DFT results

compound & symmetry & system & functional & volume [Å³ per atom] \\
\hline
HfTiSi4 & Amm2 & -1.2% uniaxial strain along [100] & PBEsol & 14.8 \\